Q: What does RPBE//rev-vdW-DF2 give for the reaction SiH4* → SiH3* + H* on Si-terminated PtSi(011) (axes b < a < c) precovered with 15.8 Si per nm² (1.58 nm² cell) (remark: not checked against measurements; the surface itself rearranges; the layer rearranges into a lower form than its reference; an adsorbed state may be short-lived; the search may have missed a lower arrangement of the layer)?
A: The reaction energy for separately adsorbed reactants and products is -1.09 eV.

Task: estimate the ωB97X-D3(BJ) result for the transition state of the gas-phase ligand exchange ScBr3 + SiCl(CH3)3 → ScBr2Cl + SiBr(CH3)3 (singlet path).
Answer: incipient Si–Br bond distance 2.83 Å and Si–Br Mayer bond order (forming bond) 0.36

Task: estimate the DFT (PBEsol) result for the band of the N-H stretch of NH bonded to two Si (one mode per cell) at the reacting site after the step N-H* + HfBr4 → N-HfBr3* + HBr on β-Si3N4(0001) surface terminated with 6.0 NH2 and 6.0 NH per nm² (1.5 nm² supercell) (remark: the product may have lower forms).
Answer: mean length of the bonds involved in the stretch 1.025 Å

Q: What does harmonic transition-state theory on RPBE//rev-vdW-DF2 give for PH* → H* + P* on Rh(100) (remark: the saddle is mainly another motion than the bond's breaking)?
A: The decadic logarithm of the forward rate coefficient in s⁻¹ at 200 °C is 7.1, the decadic logarithm of the forward rate coefficient in s⁻¹ at 300 °C is 8.2, the decadic logarithm of the forward rate coefficient in s⁻¹ at 400 °C is 8.9 and the log₁₀(k_−1/s⁻¹), reverse step, per site with θ = 1 for each reacting adsorbate, T = 300 °C is 4.6.

Task: estimate the rev-vdW-DF2 result for the band of the antisymmetric Si-O stretch of O bonded to two Si (one mode per cell) at the reacting site before the step O-SiMe3* + Al2Me6 → O-Al2Me5* + SiMe4 (earlier: SiMe3(NMe2) binds at O-H and loses NMe2 as HNMe2) on (101)-oriented alpha-cristobalite SiO2 with 4.9 Q3 Si-OH surface sites per nm² (1.6 nm² supercell) (remark: not checked against measurements).
Answer: out-of-plane IR intensity per cell 350 km/mol

Task: estimate the r2SCAN + T-matrix and Boltzmann transport result for Ca on C's site in 3C-SiC in F-43m (charge +2, Ca relaxed off the site, no free-carrier scattering, 1e20 defects/cm³) (remark: this method missed its lab check on dopants that give free carriers; the defect's scattering is probably a little low).
Answer: average defect scattering rate of 2 THz phonons from the force-constant difference alone 0.49 ns⁻¹, average defect scattering rate of 3 THz phonons from the force-constant difference alone 3.8 ns⁻¹, average defect scattering rate of 4 THz phonons from the force-constant difference alone 35 ns⁻¹, average defect scattering rate of 6 THz phonons from the force-constant difference alone 180 ns⁻¹, average defect scattering rate of 8 THz phonons from the force-constant difference alone 180 ns⁻¹ and average defect scattering rate of 12 THz phonons from the force-constant difference alone 170 ns⁻¹

Q: What does r2SCAN molecular dynamics give for one impact of a neutral 25 eV Ar atom on hydroxylated monoclinic HfO2(-111), with 2.3 terminal OH and 2.3 bridging OH per nm², after adding 3.1 HF per nm² (target at 0 K, bombarded at normal incidence, line of incidence 0.31 Å from Hf (2.1 Å below the surface) and 1.68 Å from O (1.6 Å below), depth zero at the highest host atom, negative on the vacuum side) (remark: one trajectory, not a mean)?
A: The shortest projectile–atom distance in the 1.2 fs snapshot is 3.79 Å, the shortest projectile–atom distance in the 7.1 fs snapshot is 3.50 Å, the shortest projectile–atom distance in the 13 fs snapshot is 3.08 Å, the shortest projectile–atom distance in the 18.9 fs snapshot is 2.44 Å, the shortest projectile–atom distance in the 26.1 fs snapshot is 1.74 Å and the shortest projectile–atom distance in the 30.1 fs snapshot is 1.58 Å.

Q: What does LAK on r2SCAN geometries give for Ia-3 In2O3 with 9.5×10²⁰ Ce atoms/cm³ occupying 3.12% of the In positions (neutral dopant in a periodic supercell, site coordinated by 6 O, undoped r2SCAN lattice parameters, site symmetry 2, without SOC) (remark: the same calculation in HSE06 missed its lab check; another form is close in energy, and other methods may prefer it; dopant states pin the Fermi level, so the carrier count is an estimate)?
A: The calculated Eg(doped) − Eg(undoped), taken between host-like band edges is 0.144 eV.

Task: estimate the binary-encounter-Bethe (BEB) theory on G0W0 levels//ωB97X-D3(BJ) result for gaseous TaF2Cl3 (name: trichlorodifluorotantalum) (remark: not checked against measurements).
Answer: total cross section for ionization by electron impact at 15 eV 1.07 Å², total cross section for ionization by electron impact at 20 eV 4.61 Å², total cross section for ionization by electron impact at 30 eV 9.75 Å², total cross section for ionization by electron impact at 50 eV 14.2 Å², total cross section for ionization by electron impact at 70 eV 15.5 Å² and total cross section for ionization by electron impact at 100 eV 15.4 Å²

Q: What does LAK on r2SCAN geometries give for a Ga atom (neighbours O at 1.88, 1.88, 1.89 and 1.90 Å; nearest metal Ga at 2.97 Å; 3.92 Å from the defect) at an O vacancy (charge +2; the missing O was bonded to 3 Ga; nearest metals Ga at 1.9 Å, Ga at 1.9 Å, Ga at 2.0 Å, Ga at 3.5 Å and Ga at 3.6 Å) in indium gallium oxide (amorphous, 1 In per 5 Ga) (remark: such values missed their lab check; a learned potential made the glass)?
A: The ⁷¹Ga quadrupole coupling C_Q (eQV_zz/h) is 19.6 MHz and the quadrupolar asymmetry parameter ηQ is 0.74.

Task: estimate the rev-vdW-DF2 result for NH3 adsorbed on Ru(0001) already carrying 5.9 Cl adatoms per square nanometre (1.02 nm² surface supercell).
Answer: net charge of the adsorbed species by Bader analysis 0.17 e, change in work function due to adsorption -0.46 eV and maximum harmonic vibrational wavenumber of the adsorbate 3400 cm⁻¹

Task: estimate the DD-PBE0 on r2SCAN geometries result for Zr dissolved interstitially in amorphous silicon nitride SiN:H with 20% H (averaged over the lowest-energy site in each cell) (remark: not checked against measurements; the glass is a bond-switching model; the guest binds to a flaw of the glass in some cells).
Answer: transition level (2+/0) above Ev 2.79 eV

Q: What does transition-state theory on rev-vdW-DF2 with r2SCAN+rVV10's prefactor give for an isolated W adatom on graphene (remark: the same calculation in r2SCAN+rVV10 missed its lab check on barriers; the saddle is unconfirmed; assumes that the spin changes freely along the path; functionals disagree on its spin; only a scale, as the barrier is under 3 kT)?
A: The per-path rate constant for hopping in the lowest-barrier direction at 25 °C is 4.1e+10 s⁻¹, the per-path rate constant for hopping in the lowest-barrier direction at 100 °C is 7.1e+10 s⁻¹, the per-path rate constant for hopping in the lowest-barrier direction at 250 °C is 1.4e+11 s⁻¹ and the per-path rate constant for hopping in the lowest-barrier direction at 400 °C is 1.9e+11 s⁻¹.

Task: estimate the PBEsol on HSE06 geometries result for Ca on Ga's site next to Fe on Ga's site in wurtzite GaN in P63mc (charge 0, spin 2, about Cs symmetry, nucleus: Ga with 4 N at 1.93 to 1.98 Å, 3.13 Å from the atom with the most spin, mean of 2 alike).
Answer: ⁶⁹Ga quadrupolar coupling constant CQ 13.0 MHz and Voronoi spin population of the atom 0.008 electrons

Task: estimate the r2SCAN meta-GGA result for TaC in Fm-3m (in tension along [111], other stresses relaxed) (remark: past the first instability in r2SCAN).
Answer: Ta-C bond length (most elongated bond of this type) under a tensile strain of 27.5% 2.387 Å, Ta-C bond length (most elongated bond of this type) under a tensile strain of 30% 2.402 Å, Ta-C bond length (most elongated bond of this type) under a tensile strain of 32.5% 2.417 Å, Ta-C bond length (most elongated bond of this type) under a tensile strain of 35% 2.431 Å, Ta-C bond length (most elongated bond of this type) under a tensile strain of 37.5% 2.447 Å and Ta-C bond length (most elongated bond of this type) under a tensile strain of 40% 2.463 Å

Task: estimate the DFT (PBEsol) result for the band of the Si-Si stretch of SiH3 bonded to Si (mixed with the motion of the slab's own bonds; one mode per cell) at the reacting site after the step SiH3Cl(g) → SiH3* + Cl* (at the two atoms of one dimer (bare Si and bare Si)) on otherwise H-covered Si(001)-2×1 (2.4 nm² cell) (remark: the product may have lower forms).
Answer: harmonic vibrational frequency 462 cm⁻¹

Task: estimate the ωB97X-D3(BJ) result for the transition state for the gas-phase protolysis reaction SiH3N(CH3)2 + H2O2 → SiH3OOH + HN(CH3)2 (singlet pathway).
Answer: absolute frequency of the imaginary mode 980 cm⁻¹ and sum of Hirshfeld charges on the atoms of the first reactant 0.17 e

Q: What does DFT (PBEsol) give for Mn at the Σ9 symmetric tilt boundary with GB plane (221) and tilt axis [1-10] in bcc Mo (solute coverage of one atom per 0.89 nm²) (remark: the same calculation in r2SCAN missed its lab check)?
A: The ΔE_seg for the most stable segregation site, bulk Mo substitutional reference (negative = attractive) is -1.42 eV.

Q: What does r2SCAN on r2SCAN+rVV10 geometries give for 2H-WSe2 (P63/mmc) with V on 12.5% of the W sites (2.0×10²¹ cm⁻³) (bulk layered crystal, periodic array of neutral dopants, at the undoped r2SCAN+rVV10 lattice, no spin-orbit coupling) (remark: the same calculation in HSE06 missed its lab check)?
A: The Drude effective mass for an equal density of holes in the rigid bands of the undoped host is 0.904 m₀ and the unscreened free-carrier plasma energy from rigid emptying of the undoped host's valence bands to the same hole concentration is 1.75 eV.

Task: estimate the ωB97M-V//ωB97X-D3(BJ) result for the gas-phase reaction of Cp2WH2 with BCl3 to give Cp2W(H)Cl and BHCl2 (remark: not checked against measurements).
Answer: ΔHr(T = 298 K) 7.6 kJ/mol, Gibbs free energy change for the reaction at 100 °C and 1 bar 3.3 kJ/mol, Gibbs free energy change for the reaction at 200 °C and 1 bar 2.4 kJ/mol, Gibbs free energy change for the reaction at 300 °C and 1 bar 1.5 kJ/mol and Gibbs free energy change for the reaction at 400 °C and 1 bar 0.7 kJ/mol

Q: What does LAK on r2SCAN geometries give for an O atom (bonded to 2 Ga and 1 Zn; 3.26 Å from the defect) at an O vacancy holding one H (charge -1; as H on metal; the missing O was bonded to 2 Ga and 1 Zn; nearest metals Ga at 1.8 Å, Ga at 1.9 Å, Ga at 3.1 Å, Ga at 3.1 Å and Zn at 3.3 Å) in amorphous Ga-Zn oxide (Ga:Zn = 2:1) (remark: such values missed their lab check; a learned potential made the glass; metals trap two of the electrons)?
A: The ¹⁷O quadrupolar coupling constant C_Q is 5.01 MHz.

Q: What does r2SCAN ΔSCF on r2SCAN+rVV10 geometries give for a C atom (in C2H6N; bonded to 3 H and N) of reacted SiMe2(NMe2)2 (split into C4H10NSi (on Ti), 2 × H (on Ti) and C2H6N (on Ti)) on clean Ti(0001) surface (at a coverage of 0.84/nm²) (remark: not checked against measurements; other products may be lower)?
A: The vacuum-referenced C 1s binding-energy shift (work function of the adsorbate-free surface added) vs. gas-phase SiMe2(NMe2)2 (C bonded to 3 H and N) is -0.81 eV, the initial-state part of the C 1s shift (relative to C bonded to 3 H and N in gaseous SiMe2(NMe2)2, after adding the adsorbate-free surface's work function) is 1.53 eV and the final-state (screening) part of the C 1s shift (relative to C bonded to 3 H and N in gaseous SiMe2(NMe2)2, after adding the adsorbate-free surface's work function) is -2.34 eV.

Task: estimate the optB86b-vdW on r2SCAN geometries result for an Os(Al) center in AlSc in Pm-3m (chemical potentials bounded by the elemental phases or spontaneous vacancy formation, competing compounds not considered) (remark: not checked against measurements).
Answer: Os impurity formation energy in the Sc-rich limit, referenced to bulk Os -1.43 eV and Os impurity formation energy in the Al-rich limit, referenced to bulk Os -0.48 eV

Task: estimate the binary-encounter-Bethe (BEB) theory on G0W0 levels//ωB97X-D3(BJ) result for gaseous CaH2 (name: calcium dihydride) (remark: not checked against measurements).
Answer: Maxwell-averaged electron ionisation rate coefficient ⟨σv⟩ at Te = 2 eV 8.9e-16 m³/s, Maxwell-averaged electron ionisation rate coefficient ⟨σv⟩ at Te = 3 eV 4.9e-15 m³/s, Maxwell-averaged electron ionisation rate coefficient ⟨σv⟩ at Te = 5 eV 2.1e-14 m³/s and Maxwell-averaged electron ionisation rate coefficient ⟨σv⟩ at Te = 10 eV 7.1e-14 m³/s